Q: What does r²SCAN give for vacancy-assisted titanium migration in MoP (P-6m2, hexagonal) (on Mo's site, paired with a vacancy of Mo) (remark: a structure wasn't relaxed in its final electronic state)?
A: The Bader charge on Ti at the saddle point is 1.43 e, the Ti magnetic moment at the saddle point is 0 μ_B, the defect relaxation volume in the saddle-point configuration is 5.9 Å^3 and the closest Ti-P contact in the saddle-point configuration is 2.45 Å.

Q: What does r²SCAN give for Ti migration by the vacancy mechanism in ZrC (Fm-3m) (on Zr's site, paired with a vacancy of Zr)?
A: The Bader charge on Ti at the saddle point is 1.81 e, the Ti magnetic moment at the saddle point is 0 μ_B, the defect relaxation volume in the saddle-point configuration is 1.1 Å^3 and the closest Ti-C contact in the saddle-point configuration is 2.22 Å.

Task: estimate the r2SCAN on r2SCAN+rVV10 geometries result for a surface Ti atom (bonded to 6 O; 1.5 Å below the adsorbate-free surface's top heavy atom) beside the adsorbed product of the step O-H* + Ti(OMe)4 → O-Ti(OMe)3* + MeOH on (001)-oriented anatase TiO2 after surface hydroxylation (4.7 × 10¹⁴ terminal OH groups/cm²) (coverage 0.78 per nm²) (remark: the real surface's full reconstruction is left out; the product may have lower forms; less sure, as electrons probably drifted into a level that the hole pulls down).
Answer: atoms-in-molecules (AIM) charge on Ti with the core vacancy present and its charge counted 2.12 e

Task: estimate the r2SCAN on r2SCAN+rVV10 geometries result for a surface Ti atom (bonded to H and 9 Ti; 0.1 Å below the adsorbate-free surface's top heavy atom; one of 3 alike) beside reacted SiMe2(NMe2)2 (split into C4H10NSi (on Ti), 2 × H (on Ti) and C2H6N (on Ti)) on bare Ti(0001) (coverage 0.84 per nm²) (remark: other products may be lower).
Answer: atoms-in-molecules (AIM) charge on Ti in the ground state 0.14 e, atoms-in-molecules (AIM) charge on Ti with the core vacancy present and its charge counted -0.50 e and spread of the Ti 2p3/2 initial-state shifts across like atoms (highest minus lowest) 0.23 eV

Task: estimate the r2SCAN on r2SCAN+rVV10 geometries result for a Ti atom (bonded to 4 N, and to F of the surface) of intact adsorbed Ti(NMe2)4 on Si(100)-(2×1), with one F on each dimer atom (coverage 0.85 per nm²) (remark: partly dissociated, with a bond stretched by over 18%; at best metastable, as a reacted form is lower).
Answer: atoms-in-molecules (AIM) charge on Ti in the ground state 2.03 e, atoms-in-molecules (AIM) charge on Ti with the core vacancy present and its charge counted 1.76 e and core-hole-induced increase in the adsorbate's Bader electron count (overestimates CT) 0.18

Task: estimate the r²SCAN result for the titanium interstitial in NbSi2 (P6222, hexagonal).
Answer: QTAIM atomic charge q(Ti) 0.96 e, μ(Ti) 0 μ_B, Ω_rel 20.2 Å^3, shortest Ti-Si interatomic distance 2.33 Å and shortest Ti-Nb interatomic distance 2.55 Å

Task: estimate the r²SCAN result for a titanium atom occupying a silicon lattice site next to the oxygen interstitial in 4H-SiC (P63mc, hexagonal) (4H polytype, charge 0, on the C site with 4 Si at 1.88 to 1.90 Å and the Si site with 4 C at 1.88 to 1.89 Å, atom: Ti with 1 O at 1.91 Å and 4 C at 2.01 to 2.04 Å, part of the defect).
Answer: QTAIM atomic charge of Ti in the ground state 1.79 e

Task: estimate the r2SCAN on r2SCAN+rVV10 geometries result for a Ti atom (in ClTi; bonded to Cl, and to 3 O of the surface) of the adsorbed product of the step O-H* + (O)2TiCl2* → (O)3TiCl* + HCl (earlier: TiCl4 binds at O-H and loses Cl as HCl, then the grafted group loses Cl as HCl to another O-H) on hydroxylated α-Al2O3(0001) slab carrying 15.3 bridging OH groups per square nanometer of surface (coverage 0.73 per nm²) (remark: the product may have lower forms).
Answer: atoms-in-molecules (AIM) charge on Ti in the ground state 2.18 e

Task: estimate the r²SCAN result for Ti on Si's site in RhSi (Pnma).
Answer: QTAIM atomic charge q(Ti) 1.51 e, μ(Ti) 0 μ_B, Ω_rel 5.1 Å^3, shortest Ti-Rh interatomic distance 2.44 Å and shortest Ti-Si interatomic distance 2.73 Å

Task: estimate the r2SCAN on r2SCAN+rVV10 geometries result for a Ti atom (bonded to 4 N, and to As of the surface) of intact adsorbed Ti(NMe2)4 on bare GaAs(110) surface (coverage 0.74 per nm²) (remark: less sure, as electrons probably drifted into a level that the hole pulls down).
Answer: atoms-in-molecules (AIM) charge on Ti with the core vacancy present and its charge counted 1.66 e and core-hole-induced increase in the adsorbate's Bader electron count (overestimates CT) 0.55

Q: What does r²SCAN give for a titanium atom occupying a molybdenum lattice site in MoC (P-6m2, hexagonal)?
A: The QTAIM atomic charge q(Ti) is 1.65 e, the μ(Ti) is 0 μ_B, the Ω_rel is 0.2 Å^3, the shortest Ti-C interatomic distance is 2.22 Å and the shortest Ti-Mo interatomic distance is 2.80 Å.

Q: What does r2SCAN on r2SCAN+rVV10 geometries give for a surface Ti atom (bonded to 5 N, and to Cl of the adsorbate; 0.1 Å below the adsorbate-free surface's top heavy atom; one of 4 alike) beside the adsorbed product of the step Si2Cl6 → SiCl3* + SiCl3* (SiCl3 = trichlorosilyl) on bare TiN(100) surface (coverage 0.86 per nm²) (remark: the product may have lower forms)?
A: The atoms-in-molecules (AIM) charge on Ti in the ground state is 1.86 e and the atoms-in-molecules (AIM) charge on Ti with the core vacancy present and its charge counted is 1.48 e.